First-principles data

BAlN2 in C2
functional: PET-OMat-S (machine-learned potential)
formation energy: -1.12 eV/atom

Cd2Ta2O7 (cadmium pyrotantalate) in Fd-3m
functional: PBE
formation energy: -2.24 eV/atom

Sc-Ta-Al compound Sc2Ta2Al3 in P6/mmm, biaxially strained by +0.5% in the (0001) plane
functional: PBEsol
mean atomic volume: 18.0 Å^3/atom

TaHf2S2Se4, sheet, ε_biax = -0.75% in plane
functional: PBE
theoretical band gap: 0.00 eV

Mg6Cd2S7Se in Cm
functional: PET-OMAD-S (machine-learned potential)
wavenumber of the lowest-lying optical phonon at the Brillouin zone centre (negative if imaginary): 40.87 cm-1

VSe2 (vanadium(IV) selenide) in P-3m1
functional: r2SCAN
remark: not the ground state; doubtful
Fermi-level density of states: 0.390 states/eV per atom
⟨v_F⟩: 2.556 10⁵ m/s

LaKNBr in R3m
functional: AM05
wavenumber of the lowest-lying optical phonon at the Brillouin zone centre (negative if imaginary): 71.37 cm-1

Zr5CuPb3 in P63/mcm, -0.5% biaxial strain in the (0001) plane
functional: PBE
theoretical band gap: 0.00 eV

TaInLaKO6 in P4mm
functional: MACE-MPA-0 (machine-learned potential)
remark: without LO-TO splitting
ω_max(Γ): 763 cm-1

hafnium tin oxide (HfSnO4) in I4_1md, P = 15 GPa
functional: BLYP
m_h* (harmonic average over directions): 1.777 m0

Pb2TeS in R-3m, +3% (0001) biaxial strain, out-of-plane dimension fixed
functional: r2SCAN
theoretical band gap: 0.98 eV

hafnium zirconium nitride (HfZrN2) in P-6m2, biaxially strained by +2.4% in the (0001) plane
functional: PBE
average DOS within approximately ±0.2 eV of the Fermi level: 0.252 states/eV per atom
total energy per atom referenced to zero strain: 23.99 meV/atom
average in-plane normal stress (+ tensile, − compressive): 13.26 GPa